Simulation summary

BaK2Sb2O7 in I4/mmm
functional: r2SCAN meta-GGA
Vzz at the K nucleus: 0.65 ×10²¹ V/m²
ηQ(K): 0.00
magnitude of e²qQ/h at the K site: 0.951 MHz
highest NQR transition frequency for K: 0.475 MHz
Vzz at the Ba nucleus: -1.72 ×10²¹ V/m²
ηQ(Ba): 0.00

Cu12ZnGe3 (copper zinc germanide) in P4/mmm
functional: r2SCAN meta-GGA
heat of formation: 0.0 eV/atom

intermetallic Hf5CuZn4 in P4/mmm
functional: r2SCAN meta-GGA
Vzz at the Cu nucleus: -1.23 ×10²¹ V/m²
ηQ(Cu): 0.00
magnitude of e²qQ/h at the Cu site: 6.56 MHz
highest NQR transition frequency for Cu: 3.28 MHz

intermetallic TmPtGa in Pnma
functional: r2SCAN meta-GGA
absorptive part of the interband relative permittivity at 0.5 eV: 70
absorptive part of the interband relative permittivity at 0.75 eV: 54
absorptive part of the interband relative permittivity at 1 eV: 38
absorptive part of the interband relative permittivity at 1.25 eV: 23
absorptive part of the interband relative permittivity at 1.5 eV: 17
absorptive part of the interband relative permittivity at 2 eV: 12

Zr2FePdSb2 (zirconium iron palladium antimonide) in I-42d
functional: r2SCAN meta-GGA
bandgap pressure coefficient αP: 5.1 meV/GPa
calculated hydrostatic deformation potential of the gap (dE_g/dlnV): -0.70 eV
calculated direct-gap volume deformation potential aV: -1.49 eV
hydrostatic bulk modulus: 138 GPa

intermetallic Zr5Au3 in P6_3/mcm
functional: r2SCAN meta-GGA
Bader partial charge averaged over Zr sites: 1.27 e
Bader partial charge averaged over Au sites: -2.12 e

Sr3Ba2Ge3Si4 in P-62m
functional: r2SCAN meta-GGA
C11: 91.9 GPa
C12: 28.8 GPa
C13: 22.6 GPa
C33: 93.6 GPa
C44: 29.3 GPa

La4BiSe3 (lanthanum bismuth selenide) in I4/mmm
functional: r2SCAN+rVV10
C11: 167 GPa
C12: 17.4 GPa
C13: 17.3 GPa
C33: 175 GPa
C44: 19.2 GPa
C66: 18.9 GPa

LaNi3Al2 in P6/mmm
functional: r2SCAN meta-GGA
optical reflectivity R at 450 nm: 46 %
optical reflectivity R at 550 nm: 41 %
optical reflectivity R at 633 nm: 55 %
optical reflectivity R at 650 nm: 56 %

CoSn-type PbRh
functional: r2SCAN meta-GGA
absorptive part of the interband relative permittivity at 3 eV: 13
absorptive part of the interband relative permittivity at 5 eV: 8.9

intermetallic Ti3NbZn2 in Cmmm
functional: r2SCAN meta-GGA
Fermi-level density of states: 0.95 per eV per atom

Sr2CeZrO6 in P21/c
functional: HSE06 hybrid DFT
calculated minimum vertical gap between the valence and conduction bands: 4.36 eV
calculated E_gap with SO coupling: 4.25 eV